Re substituting for Ni in amorphous Ni₆₀Nb₄₀, mean over sites / DFT-r2SCAN (remark: not checked against measurements; a learned potential made the glass; only 2 sites gave a value; sites were chosen for an easy hop of the host's atom) / binding energy to a neighbouring Ni vacancy (positive if they attract): 0.08 eV / barrier to hop into a neighbouring Ni vacancy: 0.29 eV
Sn substituting for Ni in amorphous Ni₆₀Nb₄₀, mean over sites / DFT-r2SCAN (remark: not checked against measurements; a learned potential made the glass; only 1 site gave a value; sites were chosen for an easy hop of the host's atom) / binding energy to a neighbouring Ni vacancy (positive if they attract): 0.29 eV / barrier to hop into a neighbouring Ni vacancy: 0.19 eV